Simulation summary

The neutral oxygen vacancy (next to 1 Ge and 2 Sn) in ordered Sn0.5Ge0.5O2 in C2/m, No. 12 (pure-element reservoirs, 36-atom supercell) was studied in HSE06 hybrid DFT, where its formation energy equals 4.34 eV.

Within BEEF-vdW, neutral boron in an interstitial position in BaAgZn2 intermetallic in R-3m, No. 166 (pure-element reservoirs, 32-atom supercell) (remark: doubtful: it includes the strain energy of another functional's geometry) is found to have a formation energy of 1.54 eV.

Within PET-OMat-S (machine-learned potential), a (10-10)-oriented surface of Ba3Na3AsSb2 in P-62m, No. 189 (t_film = 14.4 Å) is found to have a surface energy of 0.49 J/m2.

A neutral Zn-on-Ti antisite in Ti3Ir2Zn3 in P-62m (24-atom cell, from the pure elements) was studied in DFT (PBEsol), where its formation energy equals 1.17 eV.

A (11-20)-oriented surface of TaCo2NiSi5 (tantalum cobalt nickel silicide) in P3m1, No. 156 (t_film = 7.6 Å) was studied in TASK, where its density of states within about 0.2 eV of the Fermi level equals 0.409 states/eV per atom.

Within r2SCAN meta-GGA, Mg14YSc intermetallic in P4/mmm, No. 123 is found to have a density of states within about 0.4 eV of the Fermi level of 0.479 states/eV per atom.

Within HSE06 hybrid DFT, a substitutional aluminum impurity at the silicon site (site 2 of 2) in CaSi3 (calcium silicide) in I4/mmm, No. 139 (on 1 of 48 sublattice sites) is found to have a density of states within about 0.4 eV of the Fermi level of 0.287 states/eV per atom.

Within HSEsol, the (110) surface of La5Cu4Zn in P4/mmm (7.6 Å film) is found to have a work function of 2.96 eV.

The (010) surface of Li5ReN4 in Pmmn (13.4 Å film) was studied in HSE06 hybrid DFT, where its calculated smallest direct gap equals 3.418 eV.

Within PET-OMAD-S (machine-learned potential), a substitutional antimony impurity at the tellurium site (next to 3 Ta) in TaHf2S4Te2 in P3m1, No. 156 (on 1 of 8 sublattice sites) (remark: doubtful: it includes the strain energy of another functional's geometry) is found to have a substitution energy of 0.82 eV.

Zn5MgSSe5 in Pm, No. 6 was studied in HSE06 hybrid DFT, where its formation energy equals -0.97 eV/atom.

Within r2SCAN meta-GGA, a (100)-oriented surface of BeCN2 in I-4m2, No. 119 (t_film = 8.9 Å) is found to have a calculated band gap of 4.41 eV.